formula	symmetry	method	remark	result
TaFeNiAl intermetallic	I-4m2	HISS	-	density of electronic states g(E) within roughly 0.4 eV on either side of the Fermi level 0.150 states/eV per atom; spin polarization around the Fermi energy 82.77 %; maximum local spin moment 1.709 μ_B
HfAuCoZn intermetallic	F-43m	r2SCAN meta-GGA	not the ground state	formation energy per atom -0.3 eV atom⁻¹
Pt2CuGa2 intermetallic	P-3m1	PET-OMat-S (machine-learned potential)	-	mean atomic volume 16 Å³ per atom
GaCu2BS4	I-4	MGGAC	-	theoretical electronic band gap 2.4 eV
BaMgC2N4	P2/m	evGW0@PBEsol	-	theoretical electronic band gap 4.4 eV
In5N3P2	R3m	PET-MAD-S 1.6 (machine-learned potential)	-	formation energy per atom -0.1 eV atom⁻¹
CaAl2Te4 (calcium aluminum telluride)	I422	SCAN	-	mh* (harmonic average over directions) 0.508 mₑ
BaSrCu4O6	C2/m	DFT (PBEsol)	-	bulk elastic modulus 100 GPa